ωB97M-V/SMD//B3LYP-D4 predicts that the aqueous cleavage of the Ge-O bond of Ge(SiH3)3-OH (a cluster model of SiGe) by HF with H3O⁺ (3 further explicit waters, etchant at 1 mol/L, its parts already together, associative path) (remark: this method missed its lab check; the change with temperature is unreliable; rough, as its top isn't a saddle) has a free energy of activation ΔG_act (80 °C, max. rise from reactants or any prior minimum) of 37.2 kJ/mol and a decadic logarithm of the Eyring–Polanyi rate per bond in s⁻¹ at 80 °C with the pre-formed etchant complex at 1 mol dm⁻³ of 7.4.
ωB97M-V/SMD//B3LYP-D4 gives the wet-etch step in which aqueous HF2⁻ with NH4⁺ cleaves the Ge-Ge bond of GeH2(OH)-GeH3 (cluster model of Ge) (adduct-free direct pathway, 1 M etchant as a preformed complex, 3 added explicit waters) (remark: this method missed its lab check; the change with temperature is unreliable; ωB97M-V's barriers for Ge and SiGe are far above those from measured etch rates) a free energy of activation ΔG_act (80 °C, max. rise from reactants or any prior minimum) of 141.3 kJ/mol and a decadic logarithm of the Eyring–Polanyi rate per bond in s⁻¹ at 80 °C with the pre-formed etchant complex at 1 mol dm⁻³ of -8.0.
ωB97M-V/SMD//B3LYP-D4 gives the aqueous cleavage of the Sn-N bond of SnF3-NHSn(OH)3 (a cluster model of the oxidised surface of a nitride of Sn) by acid hydrolysis with H3O⁺ (3 further explicit waters, etchant at 1 mol/L, hydrolysis) (remark: this method missed its lab check; the change with temperature is unreliable; the metal has fewer neighbors than in many solids, so may react far more easily than its film; the metal may hold too few waters; ωB97M-V's barriers on metals are below measured ones; forms with a further bridge, which can be much lower, were left out) a free energy of activation ΔG_act (80 °C, max. rise from reactants or any prior minimum) of 89.7 kJ/mol, a log10 of the reaction rate per bond in 1/s from the Eyring equation at 80 °C with 1 M etchant of -0.4, a free energy of activation ΔG_act (160 °C, max. rise from reactants or any prior minimum) of 90.2 kJ/mol and a log10 of the reaction rate per bond in 1/s from the Eyring equation at 160 °C with 1 M etchant of 2.1.
ωB97M-V/SMD//B3LYP-D4 predicts that H3PO4-mediated Si–N bond cleavage in the SiF3-NHSiH3 cluster model of SiN_x in water (microsolvated by 4 extra waters, 1 mol/L etchant, associative route) (remark: this method missed its lab check; the change with temperature is unreliable; another path, with a much lower barrier, may be taken instead; ωB97M-V's Si-N barriers are far below those from measured etch rates) has a free energy of activation ΔG_act (80 °C, max. rise from reactants or any prior minimum) of 47.1 kJ/mol, a log10 of the reaction rate per bond in 1/s from the Eyring equation at 80 °C with 1 M etchant of 5.9, a free energy of activation ΔG_act (160 °C, max. rise from reactants or any prior minimum) of 48.4 kJ/mol and a log10 of the reaction rate per bond in 1/s from the Eyring equation at 160 °C with 1 M etchant of 7.1.